DFT results

MoP (space group P-6m2), free-standing 0.65 nm thick (11-20) film, 4 atomic layers, with 5.6 H atoms/nm² adsorbed in an ordered layer on the top face
functional: RPBE on rescaled r²SCAN geometries
remark: not checked against measurements
adsorption energy per H atom relative to ½ H₂ (negative = bound, no ZPE): -0.40 eV

TaAs (space group I41md), free-standing 1.17 nm thick (001) film, 8 atomic layers, unlike faces with the top one Ta-terminated, with 8.4 H atoms/nm² adsorbed in an ordered layer on the top face
functional: RPBE on rescaled r²SCAN geometries
remark: not checked against measurements
adsorption energy per H atom relative to ½ H₂ (negative = bound, no ZPE): -0.81 eV